Computed values

With LDA, we obtain for PbSn2ZnSe2S2 (Cm, No. 8) a ΔH_f of -0.52 eV/atom.